Computed values

Compound; System; Functional; Remark; Peak interlayer shear stress (out of AbbA BccB stacking) [MPa]
bilayer of GaSe-type In2SeTe (Se-In-In-Te from the bottom) sliding from AbbA BccB to AbbA CaaC stacking; stacking written from the bottom layer up, anion sites capitalized; DFT-LDA; not checked against measurements; 412